Compound  System  Method  Remark  Core-level C 1s binding energy (from the vacuum level of the adsorbate-free surface, calibrated to one measured line) [eV]
hydroxylated monoclinic HfO2(001), with 7.6 bridging OH per nm²  C atom (bonded to 3 H and N; one of 6 alike) of intact adsorbed HfCp(NMe2)3, coverage 0.95 per nm²  HSE06 ΔSCF on r2SCAN+rVV10 geometries  its lab check passed, but had no case like this; partly dissociated, with a bond stretched by over 18%; at best metastable, as a reacted form is lower  290.22